Calculated properties

| Compound | Case | Method | Remark | Thermodynamic transition level ε(+1/-1) referenced to the valence band maximum of monoclinic ZrO2 [eV] |
|---|---|---|---|---|
| interstitial-type H defect near the interface of a monoclinic ZrO2(001) layer on non-crystalline SiO2 | in monoclinic-phase ZrO2 at 4.7 Å from interface 1, the +1 state bonding to 1 O and the -1 state to 3 Zr | TASK | one site in one model; the same calculation in HSE06 missed its lab check | 3.51 |